{"compound": "Eu3S4", "space_group": "I-43d", "method": "r2SCAN0", "energy of formation [eV per atom]": -2.08}
{"compound": "monoclinic Cu3Ba2NaS5", "space_group": "C2/m", "method": "optB86b-vdW", "energy of formation [eV per atom]": -1.10}
{"compound": "spinel mercury thioindate", "method": "r2SCAN0", "energy of formation [eV per atom]": -0.71}
{"compound": "orthorhombic CaZrO3", "space_group": "Pnma", "method": "SCAN", "energy of formation [eV per atom]": -3.63, "experimental value": "formation enthalpy = -1766.9 kJ/mol, or -3.6625 eV/atom (perovskite, 298.15 K)"}
{"compound": "monoclinic PbAg7P3S12", "space_group": "P2_1/c", "method": "B3LYP", "remark": "it relaxed far from the starting structure", "energy of formation [eV per atom]": -0.32}
{"compound": "BaGd2ZnO5", "space_group": "Pnma", "method": "BLYP", "energy of formation [eV per atom]": -2.92}
{"compound": "alpha-manganese(II) molybdate", "method": "BLYP", "energy of formation [eV per atom]": -2.03, "experimental value": "formation enthalpy = -1191.6 kJ/mol (monoclinic, 298 K)"}
{"compound": "CrSi", "space_group": "P213", "method": "PBE+D3", "energy of formation [eV per atom]": -0.39, "experimental value": "formation enthalpy = -15 kcal/mol (298 K)"}